First-principles data

Within r²SCAN, VWMn4 (P-3m1, #164) (on the lattice of NbWMn4) is found to have a density of states within about 0.4 eV of the Fermi level of 1.399 states/eV per atom, a shear modulus (Hill average) of 80.69 GPa, a Young's modulus (Hill average) of 217.0 GPa, an elastic constant C11 of 352.4 GPa, an elastic constant C12 of 189.4 GPa and an elastic constant C13 of 159.1 GPa.